Computed values

crystal; symmetry; system; method; remark; ²⁷Al Fermi contact coupling A_iso [MHz]; ²⁷Al anisotropic hyperfine constant b (A∥ = a + 2b) [MHz]
alpha-Al2O3; R-3c; Cl on O's site next to Zn on Al's site, charge +1, spin 1/2, about C1 symmetry, nucleus: Al with 6 O at 1.85 to 1.96 Å, 1.96 Å from the atom with the most spin; DFT-HSE06; the isotropic part lacks core polarization; -14.8; 0.93
wurtzite aluminum nitride; P63mc, no. 186; C_N–Mg_Al complex, charge +1, spin 1/2, about C1 symmetry, nucleus: Al with 4 N at 1.87 to 1.96 Å, 2.91 Å from the atom with the most spin; r2SCAN on HSE06 geometries; "this charge is never the stable one; the isotropic part lacks core polarization"; 41.1; 3.80